Simulation summary

With PBEsol (partly with r²SCAN force constants) + T-matrix and Boltzmann transport, we obtain for a zinc interstitial defect (Zn_i) in diamond cubic Si (Fd-3m) (charge +1, 1 unpaired electron, no free-carrier scattering, 1e20 defects/cm³) (remark: the same calculation in r2SCAN missed its lab check on dopants that give free carriers; leaves out scattering by the defect's spin or reorientation) a phonon thermal conductivity at 300 K including only the defect's force-constant perturbation and not its mass of 106 W/(m·K).
Calculations on a substitutional niobium impurity at the carbon site (NbC) in β-SiC (charge +1, Nb relaxed off the site, no free-carrier scattering) with PBEsol (partly with r²SCAN force constants) + T-matrix and Boltzmann transport (remark: the same calculation in r2SCAN missed its lab check on dopants that give free carriers; the defect's scattering is probably a little low; may not be converged in the phonon mesh; rough, as it's largely extrapolated to long waves; from a small supercell, whose images affect the defect strongly) yield a kL (300 K, defect conc. 1e21 cm⁻³) of 50.4 W/(m·K).
With HSE06 (partly with r²SCAN force constants) + T-matrix and Boltzmann transport, we obtain for Ge on As's site in cubic BAs (F-43m) (charge -1, no free-carrier scattering) (remark: the same calculation in r2SCAN missed its lab check on dopants that give free carriers; the change in the bonds probably reaches beyond the atoms calculated) a lattice contribution to the thermal conductivity at 300 K with 1 × 10¹⁷ defects per cm³ of 1620 W/(m·K), a κ_lat(300 K) at a defect concentration of 1×10¹⁸ cm⁻³ of 1610 W/(m·K), a lattice thermal conductivity at 300 K for a defect concentration of 1 × 10¹⁹ cm⁻³ of 1480 W/(m·K), a 300 K lattice thermal conductivity at a defect density of 1E20 cm-3 of 920 W/(m·K) and a kL (300 K, defect conc. 1e21 cm⁻³) of 322 W/(m·K).
With HSE06 (partly with r²SCAN force constants) + T-matrix and Boltzmann transport, we obtain for Sb on In's site in zinc-blende InAs (F-43m) (charge +2, no free-carrier scattering, 1e20 defects/cm³) (remark: the same calculation in r2SCAN missed its lab check on dopants that give free carriers; the defect's scattering is probably a little low) a LTC at 300 K with a 20 nm boundary MFP of 2.97 W/(m·K), a LTC at 300 K with a 100 nm boundary MFP of 6.56 W/(m·K) and a LTC at 300 K with a 1000 nm boundary MFP of 14.1 W/(m·K).